Calculated properties

NiCu2Zn (P4/mmm) by GGA-PBEsol -> e-ph-limited resistivity at 300 K, minimised over current direction 3.16 μΩ-cm, ratio of the resistivity along the least conductive direction to that along the most conductive 2.29, phonon-limited electrical resistivity at 77 K from the Ziman formula 0.56 μΩ-cm, relative temperature coefficient of the electron-phonon resistivity, d(ln ρ)/dT, at 300 K 0.37 % per K, Drude scattering time τ at 300 K 36.5 fs, ħω_p (PBEsol) 5.87 eV
SrBeSi (P-6m2) by r²SCAN -> e-ph-limited resistivity at 300 K, minimised over current direction 43.38 μΩ-cm
Li3In (P4/mmm) by GGA-PBEsol -> e-ph-limited resistivity at 300 K, minimised over current direction 13.47 μΩ-cm, ratio of the resistivity along the least conductive direction to that along the most conductive 1.49, phonon-limited electrical resistivity at 77 K from the Ziman formula 3.09 μΩ-cm, relative temperature coefficient of the electron-phonon resistivity, d(ln ρ)/dT, at 300 K 0.364 % per K, Drude scattering time τ at 300 K 7.3 fs, ħω_p (PBEsol) 6.24 eV
La2LuTh (P-3m1) by GGA-PBEsol -> e-ph-limited resistivity at 300 K, minimised over current direction 55.32 μΩ-cm, ratio of the resistivity along the least conductive direction to that along the most conductive 1.16, phonon-limited electrical resistivity at 77 K from the Ziman formula 13.88 μΩ-cm, relative temperature coefficient of the electron-phonon resistivity, d(ln ρ)/dT, at 300 K 0.339 % per K, Drude scattering time τ at 300 K 4.6 fs, ħω_p (PBEsol) 4.18 eV